Calculations on Ni substituting for Pd (6-fold site) in Pd7ZnAs2Te2 (C2/m) (1 in 28) with PET-OMat-S (machine-learned potential) yield a substitution energy E_sub of 0.39 eV.
Calculations on the (100) tetragonal Ta8W surface (I4/mmm) (19.6 Å thin film) with mBEEF yield a work function of 3.75 eV.
Calculations on a neutral Y-on-Au antisite (Y_{Au}) (8-fold site) in tetragonal Y5RhAu4 (P4/mmm) (supercell size: 40 atoms) with BLYP yield a N(E) within ~0.4 eV of EF of 0.785 states/eV per atom.
With SG4, we obtain for an Ag substitutional on Zn (Ag_{Zn}) in rhombohedral Sc4Ru2ZnGa (R-3m) (1 out of 4) (remark: doubtful: it includes the strain energy of another functional's geometry) a substitution energy E_sub of 0.25 eV.
With r²SCAN+D3(BJ), we obtain for the (010) monoclinic Nb2TiC3 surface (C2/m) (14.0 Å thin film) a work function of 3.72 eV.
With MVS, we obtain for a film, in (100) orientation, of LuAu3 (with a thickness of about 7 Å) a work function of 4.06 eV.
With rVV10, we obtain for triclinic Zr2TaSe6 (P-1) a N(E) within ~0.4 eV of EF of 0.363 states/eV per atom.
With r²SCAN, we obtain for the (110) orthorhombic NaLi2AsO4 surface (Pmn2_1) (8.4 Å thin film) an E_surf of 0.52 J m⁻².